[r2SCAN] monoclinic Sr5Ru2N6 (space group C2/c): density of states at the Fermi energy = 0.43 per eV per atom
[r2SCAN] orthorhombic V3WIr4 (space group Cmmm): density of states at the Fermi energy = 0.74 per eV per atom
[r2SCAN] orthorhombic Pd14CuSi (space group Amm2): density of states at the Fermi energy = 1.12 per eV per atom
[r2SCAN] monoclinic Ba2ZnGa3 (space group Cm): density of states at the Fermi energy = 0.51 per eV per atom
[r2SCAN] tetragonal Sr2Pd3Zn4Ga (space group P-4m2): density of states at the Fermi energy = 0.44 per eV per atom
[r2SCAN] tetragonal ScCo5Al4 (space group P4/mmm): density of states at the Fermi energy = 0.27 per eV per atom
[r2SCAN] tetragonal La2Pd3GeSi4 (space group P-4m2): density of states at the Fermi energy = 0.36 per eV per atom
[r²SCAN+rVV10] monoclinic CuAu2Br6 (space group P21/c): density of states at the Fermi energy = 0.064 per eV per atom
[r2SCAN] MgTi2FeIr2Al2 (space group P-4m2): density of states at the Fermi energy = 0.48 per eV per atom
[r2SCAN] orthorhombic Ru6ZnGa5 (space group Cmmm): density of states at the Fermi energy = 0.79 per eV per atom
[r2SCAN] ScHfFeIr (space group F-43m): density of states at the Fermi energy = 0.30 per eV per atom
[r2SCAN] Mg4Ni3In8 (space group P-4m2): density of states at the Fermi energy = 0.45 per eV per atom
[r2SCAN] orthorhombic V5Rh6Ge (space group Immm): density of states at the Fermi energy = 0.34 per eV per atom
[r2SCAN] Sr3NiGa10 (space group Pmmm): density of states at the Fermi energy = 0.39 per eV per atom
[r2SCAN] monoclinic Sc4Ta2C3S3 (space group C2/c): density of states at the Fermi energy = 0.37 per eV per atom
[r2SCAN] tetragonal Lu3Ru2Pd (space group P4/mmm): density of states at the Fermi energy = 0.35 per eV per atom